Calculated properties

the reaction HI* → H* + I* on Ir(111) precovered with 1.9 (MeCp) per nm² (lateral cell area: 1.61 nm²) was studied in harmonic transition-state theory on rev-vdW-DF2 (remark: this method missed its lab check on clean surfaces' barriers; any barrier to entering the layer is left out; the saddle is mainly another motion than the bond's breaking), where its log10(sr) at 300 °C, with sr the reactive sticking coefficient without blocking by the layer equals -0.2. the reaction TiI4* → TiI3* + I* on Al-terminated γ-TiAl(110) precovered with 3.7 CH3CH(CH2)CH3 per nm² (1.37 nm² cell) was studied in harmonic transition-state theory on r²SCAN+rVV10//rev-vdW-DF2 (remark: the same calculation in rev-vdW-DF2 missed its lab check on clean surfaces' barriers; the surface itself rearranges; the energy of spin polarization is rev-vdW-DF2's; the layer rearranges into a higher form than its reference, and a lower one may exist; may include a further rebuilding of the surface; the slab's lower magnetic state isn't used; may be too fast, as any rise to the separated fragments isn't counted; DFT didn't follow the whole path), where its log10(sr) at 300 °C, with sr the reactive sticking coefficient without blocking by the layer equals -9.7. the reaction Co(EtCp)2* → Co(cyclo[C(CHCH3)CHCHCHCH])(EtCp)* + H* on Si-terminated CoSi2(111) precovered with 4.7 I per nm² (1.49 nm² cell) was studied in harmonic transition-state theory on optB88-vdW//rev-vdW-DF2 (remark: the same calculation in rev-vdW-DF2 missed its lab check on clean surfaces' barriers; may be too fast, as any rise to the separated fragments isn't counted), where its log10(sr) at 300 °C, with sr the reactive sticking coefficient without blocking by the layer equals -0.5. the reaction Mo((CH3)3CN)2(N(CH3)2)2* → Mo((CH3)3CN)2(CH3NCH2)(N(CH3)2)* + H* on Si-terminated tetragonal MoSi2(112) precovered with 3.6 I per nm² (lateral cell area: 1.65 nm²) was studied in harmonic transition-state theory on r²SCAN+rVV10//rev-vdW-DF2 (remark: the same calculation in rev-vdW-DF2 missed its lab check on clean surfaces' barriers; any barrier to entering the layer is left out; may be too fast, as any rise to the separated fragments isn't counted), where its log10(sr) at 300 °C, with sr the reactive sticking coefficient without blocking by the layer equals 0.0. the reaction Ni(CO)4* → Ni(CO)3* + CO* on Ni-terminated δ-Ni2Si(100) (axes b < a < c) precovered with 13.4 Si per nm² (lateral cell area: 1.05 nm²) was studied in harmonic transition-state theory on RPBE//rev-vdW-DF2 (remark: may be too fast, as any rise to the separated fragments isn't counted), where its base-10 logarithm of the reactive sticking coefficient at 300 °C equals -12.9. Within harmonic transition-state theory on rev-vdW-DF2, the reaction Ni(iPr-amd)2* → Ni(CH3CH(CH3)NC(CH3)NC(CH3)CH3)(iPr-amd)* + H* on Al/Ni-terminated NiAl(110) precovered with 0.6 iPr-amd per nm² (1.64 nm² cell, iPr-amd: N,N'-diisopropylacetamidinate) (remark: this method missed its lab check on clean surfaces' barriers; any barrier to entering the layer is left out; may be too fast, as any rise to the separated fragments isn't counted) is found to have a log10(sr) at 300 °C, with sr the reactive sticking coefficient without blocking by the layer of -5.1. Within harmonic transition-state theory on rev-vdW-DF2, Rh(CH2CHCH2)3* → Rh(CH2CHCH2)2(CH2CHCH)* + H* on Rh(100) (remark: this method missed its lab check on barriers; it probably has a faster way to split) is found to have a base-10 logarithm of the reactive sticking coefficient at 300 °C of 0.0. SiH3CH3(ads) → CH3(ads) + SiH3(ads) on Mo3Si(110) (Si termination, Br precoverage 7.4 nm⁻²) (lateral cell area: 1.35 nm²) was studied in harmonic transition-state theory on RPBE//rev-vdW-DF2, where its log10(sr) at 300 °C, with sr the reactive sticking coefficient without blocking by the layer equals -27.5.